Compound; Space group; System; Theory; Result; experiment
Al₂WNb₃C₂; P3m1, trigonal; -; DFT (PBEsol); electron-phonon resistivity at 300 K 18 μΩ-cm; -
2H-stannic sulfide; P3̄m1, trigonal; +1% biaxial strain in the (0001) plane; PBE+D3(BJ); "cell parameter a 3.705 Å; unit-cell parameter c 5.748 Å; mass per unit volume 4.444 g/cm^3; average nearest-neighbour interatomic distance 2.593 Å; d_min(Sn–first shell) 2.593 Å; distance from Sn to its farthest first-shell neighbor 2.593 Å"; "unstrained SnS2 (berndtite, P-3m1): density 4.5 g/cm³ (synthetic); unstrained SnS2 (hexagonal, P-3m1): a = 3.65, c = 5.88 Å"